At the r²SCAN+rVV10 level, polar orthorhombic (Pca21) HfO2 ((001) film at -1% biaxial strain, single domain, axis 1 the long one and 3 along the polarization as counted from fluorite) (remark: not checked against measurements) shows an e33 of -1.11 C/m2, an e31 of -1.19 C/m2, an e32 of -1.43 C/m2, an e15 of -0.12 C/m2 and an e24 of 0.71 C/m2. At the DFT-LDA level, polar orthorhombic (Pca21) HfO2 with Ni on 6.25% of the cation sites and compensating vacancies on 3.12% of the O sites (stress-free, one quasi-random Hf30Ni2O62 cell, single domain, axis 1 the long one and 3 along the polarization as counted from fluorite) (remark: not checked against measurements; the gap is narrow, which makes responses unsure) shows an e33 of -0.97 C/m2, an e31 of -0.70 C/m2, an e32 of -1.05 C/m2, an e15 of 0.00 C/m2 and an e24 of 0.67 C/m2. At the DFT (PBEsol) level, B-doped wurtzite Al0.67Sc0.33N with B on 2.08% of cation sites (zero stress, single Al31Sc16BN48 SQS, monodomain state) (remark: not checked against measurements) shows an e33 of 2.84 C/m2, an e31 of -0.79 C/m2, an e15 of -0.25 C/m2 and an effective e31 of a clamped film of -2.84 C/m2. At the DFT (PBEsol) level, Mg-Hf co-doped wurtzite AlN with 16.7% Mg and 16.7% Hf on the cation sites (zero stress, single Al32Mg8Hf8N48 SQS, monodomain state) (remark: not checked against measurements) shows an e33 of 2.45 C/m2, an e31 of -0.70 C/m2, an e15 of -0.30 C/m2 and an effective e31 of a clamped film of -2.10 C/m2. At the DFT-LDA level, Hf0.5Zr0.5O2 in the polar orthorhombic Pca2_1 structure with La replacing 3.12% and Al replacing 3.12% of the cations, charge-balanced by vacancies on 1.56% of the O sites (at zero stress, single quasirandom Hf15Zr15LaAlO63 supercell without domain walls, tensor axes: 1 long axis, 3 along P (P = 0 in fluorite)) (remark: not checked against measurements) shows an e33 of -1.86 C/m2, an e31 of -1.11 C/m2, an e32 of -1.65 C/m2, an e15 of -0.14 C/m2 and an e24 of 0.57 C/m2. At the DFT-LDA level, polar orthorhombic HfO2 (space group 29) with cation-site Mg at 3.12% and compensating O vacancies on 1.56% of the O sublattice (Hf31MgO63 SQS (one configuration), (111) film, in-plane strain -2% biaxial, single domain, long axis labelled 1, polarization axis labelled 3 with its sense taken from the fluorite parent) (remark: not checked against measurements) shows an e33 of -1.76 C/m2, an e31 of -0.90 C/m2, an e32 of -1.42 C/m2, an e15 of -0.10 C/m2 and an e24 of 0.72 C/m2. At the r²SCAN+rVV10 level, Sc-doped wurtzite AlN with Sc on 25% of cation sites (single-domain (0001) epitaxial film, +1% biaxial strain, alloy modeled by one Al36Sc12N48 SQS) (remark: not checked against measurements) shows an e33 of 2.56 C/m2, an e31 of -0.69 C/m2, an e15 of -0.20 C/m2 and an effective e31 of a clamped film of -2.15 C/m2. According to r²SCAN+rVV10, polar orthorhombic (Pca21) ZrO2 with Y on 3.12% of the cation sites and Nb on 3.12% of the cation sites (at zero stress, single quasirandom Zr30YNbO64 supercell without domain walls, tensor axes: 1 long axis, 3 along P (P = 0 in fluorite)) (remark: not checked against measurements) has an e33 of -1.70 C/m2, an e31 of -1.83 C/m2, an e32 of -1.95 C/m2, an e15 of -0.27 C/m2 and an e24 of 0.76 C/m2. According to HSE06 hybrid DFT, wurtzite AlN with La on 8.33% of the cation sites, with the dopants filling adjacent basal planes in turn (stress-free, Al44La4N48 cell, single domain) (remark: not checked against measurements) has an e33 of 1.58 C/m2, an e31 of -0.54 C/m2, an e15 of -0.48 C/m2 and an effective e31 of a clamped film of -1.07 C/m2. At the DFT (PBEsol) level, Al-substituted wurtzite Zn0.67Mg0.33O (cation-site fraction 8.33%) with compensating cation vacancies (cation-site fraction 4.17%) (zero stress, single Zn26Mg16Al4O48 SQS, monodomain state) (remark: not checked against measurements) shows an e33 of 1.66 C/m2, an e31 of -0.61 C/m2, an e15 of -0.44 C/m2 and an effective e31 of a clamped film of -1.67 C/m2. According to r²SCAN+rVV10, polar orthorhombic Hf0.5Zr0.5O2 (space group 29) with cation-site Gd at 6.25% and compensating O vacancies on 1.56% of the O sublattice (Hf15Zr15Gd2O63 SQS (one configuration), (111) film, in-plane strain +2% biaxial, single domain, long axis labelled 1, polarization axis labelled 3 with its sense taken from the fluorite parent) (remark: not checked against measurements) has an e33 of -1.48 C/m2, an e31 of -2.27 C/m2, an e32 of -1.99 C/m2, an e15 of -0.34 C/m2 and an e24 of 0.69 C/m2. According to r2SCAN meta-GGA, wurtzite AlN with Nd on 4.17% of the cation sites (stress-free, one quasi-random Al46Nd2N48 cell, single domain) (remark: not checked against measurements) has an e33 of 1.47 C/m2, an e31 of -0.56 C/m2, an e15 of -0.36 C/m2 and an effective e31 of a clamped film of -1.00 C/m2. According to DFT-LDA, polar orthorhombic (Pca21) Hf0.5Zr0.5O2 with Sc on 6.25% of the cation sites and compensating vacancies on 1.56% of the O sites ((111) film at -1% biaxial strain, one quasi-random Hf15Zr15Sc2O63 cell, single domain, axis 1 the long one and 3 along the polarization as counted from fluorite) (remark: not checked against measurements) has an e33 of -1.55 C/m2, an e31 of -0.75 C/m2, an e32 of -1.44 C/m2, an e15 of -0.08 C/m2 and an e24 of 0.75 C/m2. At the DFT-LDA level, La-doped wurtzite Al0.67Sc0.33N with La on 16.7% of cation sites (single-domain (0001) epitaxial film, 0% biaxial strain, alloy modeled by one Al24Sc16La8N48 SQS) (remark: not checked against measurements) shows an e33 of 2.36 C/m2, an e31 of -0.76 C/m2, an e15 of -0.55 C/m2 and an effective e31 of a clamped film of -2.26 C/m2. According to DFT (PBEsol), polar orthorhombic (Pca21) Hf0.5Zr0.5O2 with Gd on 12.5% of the cation sites and compensating vacancies on 3.12% of the O sites ((001) film at +2% biaxial strain, one quasi-random Hf14Zr14Gd4O62 cell, single domain, axis 1 the long one and 3 along the polarization as counted from fluorite) (remark: not checked against measurements) has an e33 of -1.67 C/m2, an e31 of -2.14 C/m2, an e32 of -1.62 C/m2, an e15 of -0.30 C/m2 and an e24 of 0.48 C/m2. At the DFT-LDA level, wurtzite AlN with Er on 50% of the cation sites (stress-free, one quasi-random Al24Er24N48 cell, single domain) (remark: not checked against measurements) shows an e33 of 2.86 C/m2, an e31 of -0.71 C/m2, an e15 of -0.23 C/m2 and an effective e31 of a clamped film of -2.84 C/m2. According to r²SCAN+rVV10, polar orthorhombic ZrO2 (space group 29) with cation-site Sr at 3.12% and compensating O vacancies on 1.56% of the O sublattice (Zr31SrO63 SQS (one configuration), (111) film, in-plane strain -3% biaxial, single domain, long axis labelled 1, polarization axis labelled 3 with its sense taken from the fluorite parent) (remark: not checked against measurements) has an e33 of -3.00 C/m2, an e31 of -1.25 C/m2, an e32 of -2.65 C/m2, an e15 of -0.13 C/m2 and an e24 of 0.71 C/m2. According to DFT (PBEsol), polar orthorhombic (Pca21) Hf0.5Zr0.5O2 with Y on 6.25% of the cation sites and compensating vacancies on 1.56% of the O sites ((001) film at -2% biaxial strain, one quasi-random Hf15Zr15Y2O63 cell, single domain, axis 1 the long one and 3 along the polarization as counted from fluorite) (remark: not checked against measurements) has an e33 of -0.79 C/m2, an e31 of -0.51 C/m2, an e32 of -1.58 C/m2, an e15 of 0.02 C/m2 and an e24 of 0.83 C/m2. At the DFT (PBEsol) level, polar orthorhombic (Pca21) HfO2 with La on 3.12% of the cation sites, Gd on 3.12% of the cation sites and compensating vacancies on 1.56% of the O sites (stress-free, one quasi-random Hf30LaGdO63 cell, single domain, axis 1 the long one and 3 along the polarization as counted from fluorite) (remark: not checked against measurements) shows an e33 of -1.43 C/m2, an e31 of -1.42 C/m2, an e32 of -1.52 C/m2, an e15 of -0.21 C/m2 and an e24 of 0.63 C/m2. According to DFT-LDA, wurtzite Al0.67Sc0.33N with In on 12.5% of the cation sites (stress-free, one quasi-random Al26Sc16In6N48 cell, single domain) (remark: not checked against measurements) has an e33 of 2.56 C/m2, an e31 of -0.76 C/m2, an e15 of -0.29 C/m2 and an effective e31 of a clamped film of -2.53 C/m2. At the DFT (PBEsol) level, Sc-doped wurtzite AlN with Sc on 27.1% of cation sites (single-domain (0001) epitaxial film, -1% biaxial strain, alloy modeled by one Al35Sc13N48 SQS) (remark: not checked against measurements) shows an e33 of 2.02 C/m2, an e31 of -0.76 C/m2, an e15 of -0.35 C/m2 and an effective e31 of a clamped film of -1.84 C/m2. According to DFT-LDA, polar orthorhombic (Pca21) ZrO2 with Ga on 6.25% of the cation sites and Nb on 6.25% of the cation sites (at zero stress, single quasirandom Zr28Ga2Nb2O64 supercell without domain walls, tensor axes: 1 long axis, 3 along P (P = 0 in fluorite)) (remark: not checked against measurements) has an e33 of -1.92 C/m2, an e31 of -1.79 C/m2, an e32 of -2.00 C/m2, an e15 of -0.25 C/m2 and an e24 of 0.93 C/m2. According to DFT (PBEsol), Sc-doped wurtzite GaN with Sc on 37.5% of cation sites (zero stress, single Ga30Sc18N48 SQS, monodomain state) (remark: not checked against measurements) has an e33 of 1.82 C/m2, an e31 of -0.55 C/m2, an e15 of -0.25 C/m2 and an effective e31 of a clamped film of -1.63 C/m2. According to DFT (PBEsol), polar orthorhombic ZrO2 (space group 29) with cation-site Ga at 6.25% and compensating O vacancies on 1.56% of the O sublattice (Zr30Ga2O63 SQS (one configuration), (001) film, in-plane strain +1% biaxial, single domain, long axis labelled 1, polarization axis labelled 3 with its sense taken from the fluorite parent) (remark: not checked against measurements) has an e33 of -1.54 C/m2, an e31 of -1.77 C/m2, an e32 of -1.87 C/m2, an e15 of -0.34 C/m2 and an e24 of 0.94 C/m2. According to r2SCAN meta-GGA, Zn-Zr co-doped wurtzite AlN with 8.33% Zn and 8.33% Zr on the cation sites (single-domain (0001) epitaxial film, -2% biaxial strain, alloy modeled by one Al40Zn4Zr4N48 SQS) (remark: not checked against measurements) has an e33 of 1.34 C/m2, an e31 of -0.77 C/m2, an e15 of -0.47 C/m2 and an effective e31 of a clamped film of -1.19 C/m2. According to DFT-LDA, La-doped wurtzite GaN with La on 8.33% of cation sites (single-domain (0001) epitaxial film, +2% biaxial strain, alloy modeled by one Ga44La4N48 SQS) (remark: not checked against measurements) has an e33 of 1.24 C/m2, an e31 of -0.34 C/m2, an e15 of -0.27 C/m2 and an effective e31 of a clamped film of -0.72 C/m2. According to r2SCAN meta-GGA, Ca-Ti co-doped wurtzite GaN with 16.7% Ca and 16.7% Ti on the cation sites (single-domain (0001) epitaxial film, -2% biaxial strain, alloy modeled by one Ga32Ca8Ti8N48 SQS) (remark: not checked against measurements) has an e33 of 0.66 C/m2, an e31 of -0.61 C/m2, an e15 of -0.38 C/m2 and an effective e31 of a clamped film of -0.88 C/m2. At the DFT-LDA level, polar Pca2₁ orthorhombic Hf0.5Zr0.5O2 (Hf16Zr16O64 SQS (one configuration), (101) film, in-plane strain -3% biaxial, single domain, long axis labelled 1, polarization axis labelled 3 with its sense taken from the fluorite parent) (remark: not checked against measurements) shows an e33 of -2.19 C/m2, an e31 of -1.17 C/m2, an e32 of -2.17 C/m2, an e15 of -0.18 C/m2 and an e24 of 0.70 C/m2. According to HSE06 hybrid DFT, polar orthorhombic ZrO2 (space group 29) with cation-site Y at 18.8% and compensating O vacancies on 4.69% of the O sublattice (at zero stress, single quasirandom Zr26Y6O61 supercell without domain walls, tensor axes: 1 long axis, 3 along P (P = 0 in fluorite)) (remark: not checked against measurements; the polar phase is strongly distorted; a more distorted form of the stress-free polar phase is lower) has an e33 of 0.11 C/m2, an e31 of 0.40 C/m2, an e32 of -0.22 C/m2, an e15 of 0.17 C/m2 and an e24 of 0.74 C/m2. At the DFT-LDA level, Gd-doped wurtzite GaN with Gd on 33.3% of cation sites (single-domain (0001) epitaxial film, +2% biaxial strain, alloy modeled by one Ga32Gd16N48 SQS) (remark: not checked against measurements) shows an e33 of 2.05 C/m2, an e31 of -0.58 C/m2, an e15 of -0.25 C/m2 and an effective e31 of a clamped film of -1.66 C/m2. According to r²SCAN+rVV10, La-doped wurtzite Al0.67Sc0.33N with La on 2.08% of cation sites (zero stress, single Al31Sc16LaN48 SQS, monodomain state) (remark: not checked against measurements) has an e33 of 2.54 C/m2, an e31 of -0.70 C/m2, an e15 of -0.31 C/m2 and an effective e31 of a clamped film of -2.29 C/m2. At the r²SCAN+rVV10 level, wurtzite Al0.75Sc0.25N with substitutional Ca (2.08% of cations) and substitutional O (2.08% of anions) (zero stress, single Al35Sc12CaN47O SQS, monodomain state) (remark: not checked against measurements) shows an e33 of 2.30 C/m2, an e31 of -0.73 C/m2, an e15 of -0.30 C/m2 and an effective e31 of a clamped film of -1.96 C/m2.